Within PBEsol, Cd3MgSe4 [I-42m] is found to have a lowest q = 0 optical phonon frequency ν_opt (minus sign if imaginary) of 45.22 cm-1.